DFT results

Ba2TiO4 in P21/c, Fe substituting for Ti, 1 in 4 by PBEsol+SOC => total spin magnetic moment of the cell 3.996 μ_B, highest spin magnetic moment among all atomic sites 2.876 μ_B, maximum on-site orbital magnetic moment (absolute value) 0.015 μ_B
KRhSe2 in R3m, (11-20) surface, 9.6 Å film by DFT-LDA (remark: doubtful: it includes the strain energy of another functional's geometry) => surface energy per unit area 0.82 J/m2
Ba2ScO4 in I4/mmm, (001) surface, 6.6 Å film by r²SCAN => mean distance to the closest neighbouring atom 2.294 Å, slab thickness between the outermost nuclei 4.199 Å, smallest interatomic separation 2.081 Å
Al2CuPt2Ru in P-4m2, neutral antisite Cu on the Pt sublattice, 24-atom cell, from the pure elements by PET-MAD-S 1.6 (machine-learned potential) => formation enthalpy 1.59 eV
Ni3V2O8 in Cmce, Pd substituting for Ni (site 1 of 2), 1 in 6 by GGA-PBEsol => total spin magnetic moment of the cell 10 μ_B, highest spin magnetic moment among all atomic sites 1.489 μ_B
CrNaSe2 in R3m, (11-20) surface, 3.7 Å film by HSE => highest spin magnetic moment among all atomic sites 3.296 μ_B
Rh2MgSrGe2 in P4mm, As at the Ge position (site 1 of 2), 1 in 8 by GGA-PBEsol => substitutional energy -0.15 eV
Au2Sc3Mg in Pmc2_1, Sn at the Mg position, 1 in 4 by SevenNet-l3i5 (machine-learned potential) => substitutional energy -0.46 eV
Pt3VTe8 in P-3m1, neutral Pt monovacancy (site 2 of 2), 36-atom cell by rVV10 => N(E) within ~0.4 eV of E_F 0.617 states/eV per atom, spin polarisation near the Fermi level 33.62 %, total spin magnetic moment of the cell 4.766 μ_B, highest spin magnetic moment among all atomic sites 1.853 μ_B
Ta4PtNi, (101) film, about 8 Å thick by GGA-PBEsol => vacuum work function 4.45 eV
Ru3Pt2Ag in Cm, (010) surface, 5.4 Å film by mBEEF => vacuum work function 4.96 eV
GaRhV6 in Pm-3, Fe at the Rh position, 1 in 4 by HSE => N(E) within ~0.4 eV of E_F 0.664 states/eV per atom